Simulation summary

* GaAl<sub>3</sub>N<sub>4</sub> in P-43m: LDA (VWN) (remark: doubtful: it includes the strain energy of another functional's geometry) mixing energy relative to AlN and GaN in the F-43m structure -0.136 meV/atom